Calculated properties

InV3O8 (P1) by r²SCAN+U → highest magnetic moment on any atom 0.83 μB, net magnetization 0.16 T